Computed values

HfPt6Cu (#123), zinc at the copper position, 1 in every 4 substituted
functional: r²SCAN
energy of substitution: -1.09 eV